DFT results

When the etch step (*N)2SiF2 + HF(g) → (*N)SiF3 + *NH (HF breaking the Si-N back bond; once the site has reacted with 1 HF) on (10-10) surface of β-Si3N4 terminated by NH2 (4.5 nm⁻²) and NH (4.5 nm⁻²) (1.32 nm² surface cell) is calculated with r²SCAN+rVV10 (remark: charges from the smooth valence density), the net atomic charge of the reacting N in the TS from Bader analysis is -2.15 e, the net atomic charge of the reacting Si in the TS from Bader analysis is 3.16 e, the net atomic charge of the reacting F in the TS from Bader analysis is -0.79 e and the net atomic charge of the reacting H in the TS from Bader analysis is 0.57 e.